{"compound": "BaAuAs", "space_group": "P63/mmc", "method": "HSEsol", "volume per atom [A^3/atom]": 26.5}
{"compound": "intermetallic CrFeAl2", "space_group": "Fm-3m, cubic", "method": "r2SCAN meta-GGA", "E_form [eV per atom]": -0.19}
{"compound": "Ga5Ge2Bi", "space_group": "Cm, monoclinic", "method": "r2SCAN meta-GGA", "E_form [eV per atom]": 0.04}
{"compound": "NaCuMn3Se4 (sodium copper manganese selenide)", "space_group": "P-43m, cubic", "system": "(110) surface plane", "method": "r2SCAN meta-GGA", "remark": "perhaps lowered by a distortion", "E_surf [J m⁻²]": 0.49}
{"compound": "Ba(VO)2F8·H2O", "space_group": "Fdd2, orthorhombic", "method": "HSE06 hybrid DFT", "E_form [eV per atom]": -2.74}
{"compound": "NbV2Se2 (niobium vanadium selenide)", "space_group": "P-3, trigonal", "method": "r2SCAN+rVV10", "bulk modulus [GPa]": 64}
{"compound": "ZrCrAs (zirconium chromium arsenide)", "space_group": "Pnma, orthorhombic", "method": "r2SCAN meta-GGA", "density ρ [g/cm^3]": 7.17, "cohesive energy [eV per atom]": 4.82, "total density of states (TDOS) at E_F [per eV per atom]": 0.27}
{"compound": "SrSb2Te4", "space_group": "C2/m, monoclinic", "method": "r2SCAN meta-GGA", "density ρ [g/cm^3]": 5.32, "formation energy with respect to competing phases [meV atom⁻¹]": 52, "cohesive energy [eV per atom]": 2.90}
{"compound": "BaGeSb2", "space_group": "I-42d", "method": "r2SCAN meta-GGA", "volume per atom [A^3/atom]": 34.9}
{"compound": "BaTcO3", "space_group": "Pm-3m", "method": "r2SCAN meta-GGA", "theoretical electronic band gap [eV]": 1.47}
{"compound": "KMnMoO4F", "space_group": "C2/c, monoclinic", "method": "r2SCAN meta-GGA", "largest altermagnetic splitting between spin-up and spin-down bands [eV]": 0.33, "avg. altermagnetic splitting ΔE_avg [eV]": 0.083, "altermagnetic (AM) stabilisation energy ΔE = min(E_non-AM) − min(E_AM) [meV per magnetic atom]": 1.7}
{"compound": "manganese monoxide(112) slab", "space_group": "F-43m, cubic", "method": "r2SCAN+U", "E_surf [J m⁻²]": 1.13}
{"compound": "intermetallic Pt4CuIn4", "space_group": "P-6m2, hexagonal", "method": "r2SCAN meta-GGA", "G [GPa]": 31, "Young's modulus [GPa]": 86}
{"compound": "LaSc2NbS6", "space_group": "P21/c", "method": "r2SCAN+rVV10", "volume per atom [A^3/atom]": 21.3}
{"compound": "Li2VMo3N6 (lithium vanadium molybdenum nitride)", "space_group": "Cm, monoclinic", "method": "DFT (PBEsol)", "net spin moment [μB/atom]": 0.08}
{"compound": "Ba3Zn3N4 (barium zinc nitride)", "space_group": "Cm, monoclinic", "system": "no spin", "method": "r2SCAN meta-GGA", "theoretical electronic band gap [eV]": 1.28}
{"compound": "LiMnTe2 (lithium manganese telluride)", "space_group": "P3m1, trigonal", "method": "r2SCAN meta-GGA", "volume per atom [A^3/atom]": 30.5}
{"compound": "intermetallic Co4ZnGa3", "space_group": "Im-3m, cubic", "method": "r2SCAN meta-GGA", "spin-spiral stabilization energy relative to the most stable collinear configuration [meV per magnetic atom]": 0.0, "spin-spiral rotation angle per unit length [° per nm]": 0, "spin-spiral turn angle between the closest neighbors that turn, measured from collinear alignment [°]": 0.00}
{"compound": "Ba6Hf3TaMoTcO18", "space_group": "P4mm", "method": "HSE06 hybrid DFT", "theoretical electronic band gap [eV]": 1.03}
{"compound": "Pr6CoBr10 (praseodymium cobalt bromide)", "space_group": "P-1, triclinic", "method": "a test of r2SCAN+rVV10's magnetic order (no splitting calculated)", "average altermagnetic splitting ⟨ΔE⟩ from HSE06 [eV]": 0.000}
{"compound": "ZnSnWSe5 (zinc tin tungsten selenide)", "space_group": "P1, triclinic", "method": "r2SCAN+rVV10", "formation energy with respect to competing phases [meV atom⁻¹]": 38, "total density of states (TDOS) at E_F [per eV per atom]": 0.07}
{"compound": "AuTaSe (gold tantalum selenide)", "space_group": "P2/m, monoclinic", "method": "r2SCAN+rVV10", "volume per atom [A^3/atom]": 19.3}
{"compound": "Li7SbS2(013) slab", "space_group": "Imm2, orthorhombic", "method": "r2SCAN+rVV10", "E_surf [J m⁻²]": 0.40}
{"compound": "Sn3VO5 (tin vanadium oxide)", "space_group": "Pmmn, orthorhombic", "method": "r2SCAN+U+rVV10", "remark": "the magnetic order is undecided", "maximum local magnetic moment [μB]": 1.55, "spontaneous magnetization [T]": 0.00, "Fermi-level spin polarization magnitude [%]": 0.00, "lowest energy among non-FM spin configurations, referenced to FM [meV per magnetic atom]": 0.0}
{"compound": "FrK2As (francium potassium arsenide)", "space_group": "Fm-3m, cubic", "system": "(111) surface plane", "method": "r2SCAN meta-GGA", "ionization energy [eV]": 1.75}
{"compound": "CsCe(BO3)(CO3)", "space_group": "P-1, triclinic", "method": "r2SCAN+rVV10", "G [GPa]": 27, "Young's modulus [GPa]": 71}
{"compound": "TcN", "space_group": "Pm-3m", "system": "(110) surface", "method": "r2SCAN meta-GGA", "E_vac − E_F [eV]": 4.27}
{"compound": "CoFeSc2GaO7", "space_group": "P63mc, hexagonal", "method": "r2SCAN+U", "G [GPa]": 70, "Young's modulus [GPa]": 187}
{"compound": "intermetallic LiMnOs3", "space_group": "C2/m, monoclinic", "method": "r2SCAN meta-GGA", "E_form [eV per atom]": 0.02}
{"compound": "Ti3CdC2 (titanium cadmium carbide)", "space_group": "P-3m1, trigonal", "method": "r2SCAN meta-GGA", "density ρ [g/cm^3]": 5.82, "formation energy with respect to competing phases [meV atom⁻¹]": -14, "cohesive energy [eV per atom]": 5.85, "total density of states (TDOS) at E_F [per eV per atom]": 0.35}
{"compound": "CaAgCoF6 (calcium silver cobalt fluoride)", "space_group": "Pca21, orthorhombic", "method": "r2SCAN+U", "net spin moment [μB/atom]": 0.00}
{"compound": "LaBi3O6 (lanthanum bismuth oxide)", "space_group": "Cm, monoclinic", "system": "no spin", "method": "r2SCAN+rVV10", "theoretical min. direct gap [eV]": 2.96}